Calculated properties

ωB97M-V//ωB97X-D3(BJ) gives the gas-phase dissociation NbPhCl4 → NbCl4 + Ph (remark: not checked against measurements) a ΔE_diss(0 K) of 2.00 eV. optB86b-vdW on r2SCAN geometries predicts that chromium diffusing by the vacancy mechanism in Ti2AlC (No. 194) (on Al's site, paired with a vacancy of Al) (remark: not checked against measurements) has a binding energy of the solute–vacancy pair (positive values mean binding) of 0.06 eV.